Computed values

TiO2 (anatase, 8 f.u.) with Ti partially replaced by 1 Sc and 1 Sb, configuration: lowest energy found, stress: zero, space group: Cm, axes: ideal anatase with a ≤ b; PBEsol on r2SCAN+rVV10 geometries (remark: not checked against measurements); mean Born effective charge of Sb along a 5.64 e; mean Born effective charge of Sb along b 5.92 e; mean Born effective charge of Sb along c 5.31 e; mean Born effective charge of O along a -2.96 e; mean Born effective charge of O along b -2.92 e; mean Born effective charge of O along c -2.61 e